DFT results

| crystal | space group | system | lab value | functional | computed band gap [eV] |
|---|---|---|---|---|---|
| cubic MnNi₃ | Pm3̄m, No. 221 | in the unit cell of MnPt₃ | unstrained MnNi3 (ordered fcc, Pm-3m): band gap 0 eV (metallic, no gap) | RPBE | 0.00 |
| Zr2Si3C3Sn2 | P3m1 | - | - | optB88-vdW | 0.00 |
| monoclinic NbS₂Cl₂ | C2/m, No. 12 | - | band gap 1.89 eV (single crystal, 298 K, indirect, optical absorption) | HSE06@PBE | 2.33 |
| tetragonal CdHgBr₄ | P4̄m2, No. 115 | ε_biax = +2% in the (001) plane, all other strains zero | - | HSE06 | 2.66 |
| TiGe | P63mc | on the lattice of SnGe | - | HSE06 | 1.09 |
| tetragonal MgSnO₂ | P4mm, No. 99 | - | - | PBE+D3(BJ) | 1.46 |
| monoclinic Hf₂ZrTaSe₈ | P2/m, No. 10 | uniaxially strained by -1% along [010] | - | r²SCAN+D3(BJ) | 0.00 |
| Hf3ZrC2N2 | C2/m | +2.4% biaxial strain in the (001) plane | - | LDA (VWN) | 0.00 |